Formula; Space group; System; Theory; Remark; Highest optical phonon frequency at Γ [cm^-1]
GaAl5P5As; #8; ε_biax = +1% in the (001) plane; PBEsol; without LO-TO splitting; 434